Simulation summary

crystal  symmetry  case  method  remark  result
(001) Pb₅Se₇Sn₂ surface  C2/m, No. 12  t_film = 9.5 Å  PBEsol  -  surface energy 0.32 J/m²
(11-20) Mg₂Se₂Te₃Zn₃ surface  R3m, No. 160  t_film = 6.4 Å  EV93  -  ionization energy 5.14 eV
(11-20) Ag₄BaMg₂Zn surface  R-3m, No. 166  t_film = 6.9 Å  PBEsol  -  surface energy 0.75 J/m²
(001) Au₆RhZr₂ surface  C2/m, No. 12  t_film = 12.5 Å  vdW-DF2  doubtful: it includes the strain energy of another functional's geometry  surface energy 1.07 J/m²
Hf3ZrC4  P4/mmm  (110) surface, 4.6 Å film  SevenNet-l3i5 (machine-learned potential)  -  surface energy 1.69 J/m²
TaPd2Zn  P4/mmm  -  r2SCAN  -  calculated band gap 0.00 eV
(10-10) LaN₂V surface  P3₁21, No. 152  t_film = 16.0 Å  HSE12s  doubtful: it includes the strain energy of another functional's geometry  surface energy 0.45 J/m²
NpOs₂Si₂  I4/mmm, No. 139  Pt dopant on an Os site (Pt_Os), 1 out of 10  PBEsol  -  substitution energy -0.95 eV
(111) Al₂OSc₆ surface  Fm-3m, No. 225  t_film = 5.1 Å  r2SCAN  -  work function 3.99 eV
Au₂BaLaZn₂  P-3m1, No. 164  Ga dopant on a Zn site (Ga_Zn), 1 out of 8  PET-MAD-S 1.6 (machine-learned potential)  -  substitution energy -0.50 eV
cubic yttrium oxide  Ia-3, No. 206  Ba dopant on an Y site (Ba_Y) (site 1 of 2), 1 out of 16  r2SCAN  -  substitution energy 5.75 eV
Cu3Au-type Ir₃Nb  -  Ag dopant on a Nb site (Ag_Nb), 25% Ag-doped  r2SCAN  -  lattice constant a 3.905 Å; mean distance from the doped site to its 12 nearest neighbours 2.781 Å; change in volume per atom 0.064 %
Nb₃Ni  Pm-3n, No. 223  Pt dopant on a Ni site (Pt_Ni), 1 out of 8  r2SCAN  -  substitution energy -1.56 eV
(010) Ag₂GeHgS₃Se surface  Cm, No. 8  t_film = 7.9 Å  rMS-RPBEl  -  electron affinity 4.25 eV
ReO2F3  P21/c  W substituting for Re, 1 in 8  rVV10  -  substitution energy -0.30 eV
CaAu2In  P63/mmc  (10-10) surface, 8.1 Å film  PBEsol  -  work function 3.76 eV
AsGe₈P₇Ru₂  P1, No. 1  two dopants in close proximity  rev-vdW-DF2  -  calculated widest gap near the Fermi level 0.971 eV; calculated gap between filled and empty levels 0.971 eV
Cu₆Pt  R-3m, No. 166  Ag dopant on a Pt site (Ag_Pt), 1 out of 4  r2SCAN+SOC  -  density of states within about 0.4 eV of the Fermi level 0.295 states/eV per atom
HoSF  P4/nmm  -  HSE12s  -  magnetic moment 1.33 μB per atom
Ga2Al2PAs3  Fmm2  Si substituting for As (site 1 of 2), 1 in 12  r2SCAN  -  substitution energy 2.15 eV
HfSbTi  P4/nmm, No. 129  neutral Ti vacancy (V_Ti), 24-atom simulation cell, with respect to the elemental phases  MACE-MPA-0 (machine-learned potential)  -  formation energy 1.26 eV
CrCuAl  P4/nmm  Ga substituting for Al, 1 in 8  r2SCAN  -  substitution energy 0.39 eV
Co₂CuTa  Fm-3m, No. 225  -  LDA  -  density of states within about 0.4 eV of the Fermi level 0.534 states/eV per atom
CoSnTi₄  P4/mcc, No. 124  -  PET-OMat-S (machine-learned potential)  -  shear modulus (Hill average) 35.05 GPa; Young's modulus (Hill average) 94.91 GPa; elastic constant C11 147.6 GPa; elastic constant C12 113.9 GPa; elastic constant C13 61.90 GPa; elastic constant C33 204.8 GPa
SrRuRhP2  I-4m2  -  vdW-DF3-opt2  -  density of states within about 0.2 eV of the Fermi level 0.349 states/eV per atom
AuIn₆Sr₂  P-3, No. 147  neutral Sr vacancy (V_Sr), 27-atom simulation cell, with respect to the elemental phases  PET-OMat-S (machine-learned potential)  -  formation energy 2.12 eV
Mo₄S₁₀Ta  Cm, No. 8  neutral S vacancy (V_S) (site 6 of 10), 30-atom supercell  r2SCAN+D3(BJ)  -  mean outward shift of the defect site's first shell of neighbours 0.043 Å; largest shift of a host atom 0.112 Å
Cu₄Ni₃  I4/mmm, No. 139  -  BEEF-vdW  -  density of states within about 0.4 eV of the Fermi level 0.920 states/eV per atom; spin polarisation near the Fermi level -26.32 %; largest spin moment on one atom 0.413 μB
Ca₅Ni₂S₁₂Sr₃  R32, No. 155  -  HSE06  -  volume 22.1 Å³ per atom
Ag₃Cu₃P₂S₈  P1, No. 1  Hg dopant on a Cu site (Hg_Cu) (site 2 of 3), 1 out of 6  r2SCAN  -  substitution energy 1.75 eV
L12 Pb₃U  -  -  HISS  not the ground state  magnetic moment 0.72 μB per atom
(11-20) ordered Mg₁.₅Zn₁.₅La surface  R3m, No. 160  t_film = 7.5 Å  HSE06  -  work function 3.45 eV